With HSEsol, we obtain for the InAlAsSb (11-20) surface [R3m] (film thickness 4.3 Å) a valence band maximum below the vacuum level of 5.61 eV.
With DFT (PBE), we obtain for the Sr<sub>2</sub>OS (11-20) surface [R-3m] (film thickness 5.9 Å) a surface energy γ of 0.80 J/m^2.
With PBE+D3(BJ), we obtain for a 2D sheet of 2H-tin disulfide (2-layer) an average distance from each atom to its closest neighbor of 2.587 Å, a vertical height h between the lowest and highest atoms of 8.786 Å and a mean interlayer d-spacing of 5.818 Å.
Calculations on Cu<sub>4</sub>Br<sub>3</sub>Cl [P-43m] with DFT-LDA yield a polycrystalline longitudinal sound velocity of 3.788 km/s, a S-wave velocity of the polycrystalline material of 1.375 km/s and an elastic Debye temperature θ<sub>D</sub> of 169.9 K.